{"compound": "monoclinic Ca3Pd2Au7 (1 0 0) surface", "space_group": "C2/m", "system": "9.0 Å slab", "method": "PBEsol", "surface formation energy [J/m²]": 1.04}
{"compound": "W5Mo3", "space_group": "P4/mmm", "system": "(110) surface, 11.1 Å film", "method": "HSE12s", "remark": "doubtful: it includes the strain energy of another functional's geometry", "surface formation energy [J/m²]": 3.68}